Calculated properties

crystal & symmetry & functional & result \\
\hline
Nb4W5Mo & P4/mmm & r2SCAN meta-GGA & electron occupation of the 4d subshell per niobium atom 4.3; Nb 4d-band center vs. EF (occupied states) -2.21 eV; electron occupation of the 5d subshell per tungsten atom 4.9; W 5d-band center vs. EF (occupied states) -2.19 eV; electron occupation of the 4d subshell per molybdenum atom 5.2; Mo 4d-band center vs. EF (occupied states) -2.70 eV \\
Cr2RhN & R3m & r2SCAN meta-GGA & electric field gradient Vzz at Rh -1.38 ×10²¹ V/m²; ηQ(Rh) 0.23; electric field gradient Vzz at N 0.34 ×10²¹ V/m²; ηQ(N) 0.93; absolute value of eQV_zz/h at the nitrogen nucleus 0.167 MHz; highest NQR transition frequency for N 0.164 MHz \\
LaAu2Sn2 & I4/mmm & r2SCAN meta-GGA & shortest Au–Au bond length 2.66 Å; distance between the nearest gold and tin atoms 2.83 Å; distance between the nearest lanthanum and gold atoms 3.43 Å \\
rhombohedral MgCd3Cl8 & R-3m, #166 & r2SCAN+rVV10 & E(VB) − E(VB−1) 0.00 eV \\
rhombohedral Rb4Sc3USe8 & R-3m, #166 & r2SCAN+rVV10 & formation enthalpy -1.8 eV/atom \\
tetragonal TiRuPtGa & I-4m2, #119 & r2SCAN meta-GGA & unscreened Drude plasma energy 4.82 eV; minimum unscreened plasma energy over polarizations 1.78 eV; lowest plasmon excitation energy 14.98 eV; solar absorptance of an opaque sample 43 %; visible light transmission (VLT) through a 10 nm film 15 %; hyperbolic bandwidth 1.04 eV \\
orthorhombic Sc3IrSi3 & Pnma, #62 & r2SCAN meta-GGA & mean Sc Bader volume 11.3 Å3; mean Ir Bader volume 26.1 Å3; mean Si Bader volume 19.7 Å3 \\
tetragonal Ti2Pt2Cu2InAl & P-4m2, #115 & r2SCAN meta-GGA & average partial charge on titanium by Bader partitioning 1.49 e; average partial charge on platinum by Bader partitioning -2.17 e; average partial charge on copper by Bader partitioning -0.41 e; average partial charge on indium by Bader partitioning 0.34 e; average partial charge on aluminum by Bader partitioning 1.87 e \\
monoclinic CuCd2F8 & C2/m, #12 & r2SCAN meta-GGA & ΔE_hull 37 meV/atom; cohesive energy Ec 3.12 eV/atom; mass density 5.38 g cm⁻³ \\
tetragonal Mg4Rh3 & I4/mmm, #139 & r2SCAN meta-GGA & shear modulus G 52.5 GPa; E 132 GPa; Poisson's ratio 0.26; mass density 6.15 g cm⁻³; inverse volume compressibility 88.1 GPa; AU 0.92 \\
tetragonal LaPd7As2 & I4/mmm, #139 & r2SCAN meta-GGA & electric field gradient Vzz at La -3.94 ×10²¹ V/m²; ηQ(La) 0.00; absolute value of eQV_zz/h at the lanthanum nucleus 19.6 MHz; highest NQR transition frequency for La 4.20 MHz; electric field gradient Vzz at As 3.59 ×10²¹ V/m²; ηQ(As) 0.00 \\
Ti2RhPdGa2 & P-6m2 & r2SCAN meta-GGA & bulk modulus B0 165 GPa \\